Rh₆IrPt (P4/nmm, No. 129), 2 + 2 superlattice; PET-MAD-S 1.6 (machine-learned potential); shear modulus (Hill average) 145.4 GPa; Young's modulus (Hill average) 366.8 GPa; Poisson's ratio (Hill average) 0.261; longitudinal speed of sound in a polycrystal 5.495 km/s; transverse speed of sound in a polycrystal 3.123 km/s; elastic Debye temperature 429.0 K
Pd₂AlSn (P2₁/c, No. 14), 2 + 2 superlattice; MACE-MPA-0 (machine-learned potential); shear modulus (Hill average) 35.86 GPa; Young's modulus (Hill average) 95.55 GPa; Poisson's ratio (Hill average) 0.332; longitudinal speed of sound in a polycrystal 4.129 km/s; transverse speed of sound in a polycrystal 2.069 km/s; elastic Debye temperature 264.8 K
HfNbCr₄ (F4̄3m, No. 216); MACE-MPA-0 (machine-learned potential); shear modulus (Hill average) 69.09 GPa; Young's modulus (Hill average) 186.0 GPa; elastic constant C11 275.5 GPa; elastic constant C12 164.5 GPa; elastic constant C44 79.99 GPa; Poisson's ratio (Hill average) 0.346
Zr₂GaC (R3m, No. 160); SevenNet-0 (machine-learned potential); shear modulus (Hill average) 37.36 GPa; Young's modulus (Hill average) 101.3 GPa; elastic constant C11 171.5 GPa; elastic constant C12 79.68 GPa; elastic constant C13 96.62 GPa; elastic constant C33 168.9 GPa
Cu2SnBi (P-6m2); PET-MAD-S 1.6 (machine-learned potential); shear modulus (Hill average) 32.48 GPa; Young's modulus (Hill average) 85.92 GPa; elastic constant C11 122.2 GPa; elastic constant C12 68.32 GPa; elastic constant C13 53.98 GPa; elastic constant C33 129.2 GPa
Th₂SnPbS₆ (Pm, No. 6), 1 + 1 superlattice; MACE-MPA-0+D3(BJ) (machine-learned potential); shear modulus (Hill average) 29.03 GPa; Young's modulus (Hill average) 75.31 GPa; highest zone-centre vibration of the computed cell 311.1 cm⁻¹; Poisson's ratio (Hill average) 0.297; longitudinal speed of sound in a polycrystal 3.879 km/s; transverse speed of sound in a polycrystal 2.084 km/s
Cr₄AsP (P4/nmm, No. 129), 2 + 2 superlattice; DFT-PBEsol (remark: not the ground state); shear modulus (Hill average) 42.27 GPa; Young's modulus (Hill average) 116.6 GPa; Poisson's ratio (Hill average) 0.380; longitudinal speed of sound in a polycrystal 5.895 km/s; transverse speed of sound in a polycrystal 2.595 km/s; elastic Debye temperature 363.3 K
Gd₂VAsO₈ (I4̄m2, No. 119), 1 + 1 superlattice; PET-OMat-S (machine-learned potential); shear modulus (Hill average) 47.33 GPa; Young's modulus (Hill average) 125.0 GPa; highest zone-centre vibration of the computed cell 854.5 cm⁻¹; Poisson's ratio (Hill average) 0.320; longitudinal speed of sound in a polycrystal 5.673 km/s; transverse speed of sound in a polycrystal 2.918 km/s
MgZnO₂ (P4/mmm, No. 123), 1 + 1 superlattice; DFT-PBEsol; shear modulus (Hill average) 95.88 GPa; Young's modulus (Hill average) 242.8 GPa; Poisson's ratio (Hill average) 0.266; longitudinal speed of sound in a polycrystal 7.544 km/s; transverse speed of sound in a polycrystal 4.257 km/s; elastic Debye temperature 664.6 K
TaPdPtNi (P4/mmm, No. 123), 2 + 2 superlattice; EAM (force field) (remark: doubtful: it relaxed to a cell whose proportions differ from the given one's by over 8%); shear modulus (Hill average) 42.58 GPa; Young's modulus (Hill average) 119.6 GPa; Poisson's ratio (Hill average) 0.405
Na2RhSbSe4 (P2/m), 1 + 1 superlattice; DFT-PBEsol; shear modulus (Hill average) 21.61 GPa; Young's modulus (Hill average) 55.82 GPa; Poisson's ratio (Hill average) 0.291; longitudinal speed of sound in a polycrystal 3.694 km/s; transverse speed of sound in a polycrystal 2.005 km/s; elastic Debye temperature 235.4 K
FeRuN₄ (P2/m, No. 10), 1 + 1 superlattice; PET-OMat-S (machine-learned potential); shear modulus (Hill average) 183.3 GPa; Young's modulus (Hill average) 448.9 GPa; highest zone-centre vibration of the computed cell 1048 cm⁻¹; Poisson's ratio (Hill average) 0.225; longitudinal speed of sound in a polycrystal 8.596 km/s; transverse speed of sound in a polycrystal 5.122 km/s
Ca₄Pt₄ZnCd (Pmmm, No. 47), 1 + 1 superlattice; PET-OMAD-S (machine-learned potential); shear modulus (Hill average) 32.34 GPa; Young's modulus (Hill average) 85.87 GPa; Poisson's ratio (Hill average) 0.328; longitudinal speed of sound in a polycrystal 3.788 km/s; transverse speed of sound in a polycrystal 1.918 km/s; elastic Debye temperature 231.5 K
TaCoNiAl (R3̄m, No. 166), 2 + 2 superlattice; EAM (force field); shear modulus (Hill average) 21.47 GPa; Young's modulus (Hill average) 61.09 GPa; Poisson's ratio (Hill average) 0.423; longitudinal speed of sound in a polycrystal 4.036 km/s; transverse speed of sound in a polycrystal 1.476 km/s; elastic Debye temperature 208.4 K
Sr₂LiCuP₂ (Pmm2, No. 25), 2 + 2 superlattice; PET-OMat-S (machine-learned potential); shear modulus (Hill average) 36.21 GPa; Young's modulus (Hill average) 87.61 GPa; Poisson's ratio (Hill average) 0.210; longitudinal speed of sound in a polycrystal 5.018 km/s; transverse speed of sound in a polycrystal 3.041 km/s; elastic Debye temperature 358.5 K
LiSeAsS (Pm, No. 6); PET-MAD-S 1.6 (machine-learned potential); shear modulus (Hill average) 19.21 GPa; Young's modulus (Hill average) 47.13 GPa; Poisson's ratio (Hill average) 0.227; longitudinal speed of sound in a polycrystal 3.766 km/s; transverse speed of sound in a polycrystal 2.239 km/s; elastic Debye temperature 268.0 K
InBiTe₂ (R3̄m, No. 166); DFT-r2SCAN; shear modulus (Hill average) 22.39 GPa; Young's modulus (Hill average) 54.67 GPa; elastic constant C11 67.36 GPa; elastic constant C12 15.66 GPa; elastic constant C13 22.58 GPa; elastic constant C33 41.85 GPa
CoAlGe (P4/nmm, No. 129); PET-OMat-S (machine-learned potential); shear modulus (Hill average) 61.43 GPa; Young's modulus (Hill average) 157.4 GPa; elastic constant C11 190.7 GPa; elastic constant C12 52.79 GPa; elastic constant C13 88.33 GPa; elastic constant C33 271.9 GPa
La₂ZrTiGe₂ (P4̄m2, No. 115); MACE-MPA-0 (machine-learned potential); shear modulus (Hill average) 28.21 GPa; Young's modulus (Hill average) 72.54 GPa; elastic constant C11 102.4 GPa; elastic constant C12 63.67 GPa; elastic constant C13 34.27 GPa; elastic constant C33 65.58 GPa
Hf₂Cu₃ (P4/nmm, No. 129); SevenNet-0 (machine-learned potential); shear modulus (Hill average) 27.74 GPa; Young's modulus (Hill average) 78.07 GPa; elastic constant C11 156.8 GPa; elastic constant C12 128.9 GPa; elastic constant C13 128.1 GPa; elastic constant C33 178.9 GPa [measured: Hf2Cu3 (amorphous): Young's modulus 120 GPa (metallic glass, compression test)]
Nb₃V₃Ru₂ (Amm2, No. 38), 1 + 1 superlattice; PET-OMAD-S (machine-learned potential); shear modulus (Hill average) 72.16 GPa; Young's modulus (Hill average) 193.4 GPa; highest zone-centre vibration of the computed cell 277.1 cm⁻¹; Poisson's ratio (Hill average) 0.340; longitudinal speed of sound in a polycrystal 5.775 km/s; transverse speed of sound in a polycrystal 2.842 km/s
La₂C₂N₄BrCl (P1̄, No. 2), 2 + 2 superlattice; SevenNet-0 (machine-learned potential); shear modulus (Hill average) 27.50 GPa; Young's modulus (Hill average) 73.11 GPa; Poisson's ratio (Hill average) 0.329; longitudinal speed of sound in a polycrystal 4.799 km/s; transverse speed of sound in a polycrystal 2.422 km/s; elastic Debye temperature 315.9 K
TaCoNiSi3 (R3m); SevenNet-l3i5 (machine-learned potential) (remark: doubtful: it relaxed to a cell whose proportions differ from the given one's by over 8%); shear modulus (Hill average) 41.25 GPa; Young's modulus (Hill average) 114.5 GPa; elastic constant C11 218.1 GPa; elastic constant C12 147.4 GPa; elastic constant C13 137.0 GPa; elastic constant C33 252.3 GPa
HfTiGe (P4/mbm, No. 127), 1 + 1 superlattice; PET-OMat-S (machine-learned potential); shear modulus (Hill average) 84.52 GPa; Young's modulus (Hill average) 208.3 GPa; Poisson's ratio (Hill average) 0.232; longitudinal speed of sound in a polycrystal 5.134 km/s; transverse speed of sound in a polycrystal 3.032 km/s; elastic Debye temperature 381.6 K